First-principles data

At the HSE06 on r2SCAN geometries level, BAs (F-43m) with C on 1.56% of the As sites (5.7×10²⁰ cm⁻³) (periodic array of neutral dopants, at the undoped r2SCAN lattice, no spin-orbit coupling) (remark: this method missed its lab check) shows a hole conductivity effective mass of 0.336 m0 and a bare plasma frequency ωp of 1.53 eV. According to LAK on r2SCAN geometries, the F-43m phase of AlSb with Cd-for-Al substitution at 6.25% of the Al positions (doping level 1.1×10²¹ cm⁻³) (neutral dopant repeated periodically, cell clamped at the dopant-free r2SCAN+rVV10 lattice, SO coupling ignored) (remark: the same calculation in HSE06 missed its lab check) has a hole conductivity effective mass of 0.457 m0 and a bare plasma frequency ωp of 1.80 eV. According to r2SCAN, germanium-doped AlSb (F-43m) with a dopant concentration of 5.4×10²⁰ atoms/cm³ (3.12% of the antimony replaced) (neutral dopant repeated periodically, cell clamped at the dopant-free r2SCAN+rVV10 lattice, SO coupling ignored) (remark: the same calculation in HSE06 missed its lab check) has a hole conductivity effective mass of 0.420 m0 and a bare plasma frequency ωp of 1.33 eV. According to LAK on r2SCAN geometries, carbon-doped InSb (F-43m) with a dopant concentration of 9.0×10²⁰ atoms/cm³ (6.25% of the antimony replaced) (neutral dopant repeated periodically, cell clamped at the dopant-free r2SCAN+rVV10 lattice, SO coupling ignored) (remark: the same calculation in HSE06 missed its lab check) has a hole conductivity effective mass of 0.430 m0 and a bare plasma frequency ωp of 1.70 eV.